{"formula": "O interstitial defect in a low-density amorphous InGaZnO4 network (4.75 g cm⁻³)", "case": "site relaxing to an O–O peroxide dimer in the 0 charge state, with neighbors Ga at 1.91 Å and Zn at 2.03 Å on one end, Ga at 1.89 Å and Zn at 2.20 Å on the other", "xc": "DD-PBE0", "remark": "a learned potential made the glass; not checked against measurements, and a related check on crystals missed; one site in one model", "(2-/0) charge transition level below the CBM [eV]": 1.60, "(2-/0) charge transition level above the VBM [eV]": 2.67}